DFT results

formula & symmetry & functional & result & expt. \\
\hline
ClLaN$_2$Sr$_2$ & P$\bar{3}$m1, no. 164 & r²SCAN, of the electrons alone, at long wavelengths & real part of the refractive index 2.338; Δn 0.198 & - \\
BLi$_2$N$_2$Na & I4mm, no. 107 & r²SCAN, of the electrons alone, at long wavelengths & real part of the refractive index 1.795; Δn 0.231 & - \\
potassium silver selenide (KAg$_3$Se$_2$) & C2/m, no. 12 & r²SCAN, of the electrons alone & real part of the refractive index 2.840 & - \\
monoclinic disodium carbonate & - & r²SCAN, of the electrons alone, at long wavelengths & real part of the refractive index 1.508; Δn 0.145 & refractive index 1.535 (powder) \\
KLiBr2 & Cmc21 & r²SCAN, of the electrons alone, at long wavelengths & real part of the refractive index 1.615; Δn 0.002 & - \\
KPd2S3 & R-3m & r²SCAN, of the electrons alone & real part of the refractive index 2.933 & - \\
Na2LiVS4 & I-42m & r²SCAN, of the electrons alone, at long wavelengths & real part of the refractive index 2.392; Δn 0.029 & - \\
Na4Ti11O24 & Cmcm & r²SCAN, of the electrons alone, at long wavelengths & real part of the refractive index 2.200; Δn 0.261 & - \\
strontium dioxide (SrO$_2$) & I4/mmm, no. 139 & r²SCAN, of the electrons alone, at long wavelengths & real part of the refractive index 1.761; Δn 0.083 & - \\
cubic perovskite barium zirconium oxide & - & HSE06, of the electrons alone, at long wavelengths & real part of the refractive index 2.061; Δn 0.000 & - \\
PbCl2-type thorium(IV) oxide & - & r²SCAN, of the electrons alone, at long wavelengths & real part of the refractive index 2.237; Δn 0.037 & ThO2 (fluorite, Fm-3m): refractive index 2.15 \\
SmBiB2O6 & P-1 & r²SCAN, of the electrons alone, at long wavelengths & real part of the refractive index 2.003; Δn 0.024 & - \\
barium diazide (Ba(N$_3$)$_2$) & R$\bar{3}$m, no. 166 & r²SCAN, of the electrons alone, at long wavelengths & real part of the refractive index 1.661; Δn 0.513 & - \\
rubidium tetrafluoroaluminate (RbAlF$_4$) & Amm2, no. 38 & r²SCAN, of the electrons alone, at long wavelengths & real part of the refractive index 1.392; Δn 0.015 & - \\
cesium lutetium molybdenum oxide (CsLuMo$_2$O$_8$) & P$\bar{3}$m1, no. 164 & r²SCAN, of the electrons alone, at long wavelengths & real part of the refractive index 1.684; Δn 0.060 & - \\
lithium antimony hexafluoride (LiSbF$_6$) & R$\bar{3}$, no. 148 & r²SCAN, of the electrons alone & real part of the refractive index 1.424; Δn 0.001 & - \\
AcF3 & Pmmn & PBEsol, of the electrons alone, at long wavelengths & real part of the refractive index 1.746; Δn 0.022 & - \\
Tm3ScTe6 & Fdd2 & r²SCAN, of the electrons alone, at long wavelengths & real part of the refractive index 2.951; Δn 0.085 & - \\
diyttrium trisulfate (Y$_2$(SO$_4$)$_3$) & C222, no. 21 & r²SCAN, of the electrons alone, at long wavelengths & real part of the refractive index 1.595; Δn 0.102 & - \\
lithium titanium tungsten oxide (Li$_2$TiWO$_6$) & Pnn2, no. 34 & r²SCAN, of the electrons alone, at long wavelengths & real part of the refractive index 2.244; Δn 0.247 & - \\
AcAsCa$_2$O$_6$ & R3, no. 146 & PBEsol, of the electrons alone, at long wavelengths & real part of the refractive index 2.056; Δn 0.020 & - \\
NaB5C & I4/mmm & r²SCAN, of the electrons alone, at long wavelengths & real part of the refractive index 2.385; Δn 0.096 & - \\
cesium hafnium fluoride (CsHfF$_5$) & Cm, no. 8 & r²SCAN, of the electrons alone, at long wavelengths & real part of the refractive index 1.525; Δn 0.037 & - \\
rhombohedral CsGeCl3 & R3m & r²SCAN, of the electrons alone, at long wavelengths & real part of the refractive index 1.879; Δn 0.048 & - \\